transition-state theory on optB88-vdW//r²SCAN+rVV10 (no better than guessing on published processes) gives the initial uptake of tetraisopropoxohafnium after the inhibitor acetylacetone (enol) (100 Pa; a full layer wherever it stays) on clean W(110) surface versus an a-SiO2 surface with 4.1 OH groups per nm² (precursor partial pressure 10 Pa) (remark: r2SCAN+rVV10 missed its lab check on sticking probabilities; first steps on ideal surfaces, not a film's selectivity; one patch of a glass that a learned potential made; the slab has a lower form; this approach missed its lab check on selectivity; uptake on W(110) may be too high) a log10[uptake rate on W(110) / uptake rate on SiO2] at 150 °C of -23.6, a log10[uptake rate on W(110) / uptake rate on SiO2] at 250 °C of -21.1 and a log10[uptake rate on W(110) / uptake rate on SiO2] at 350 °C of -19.3.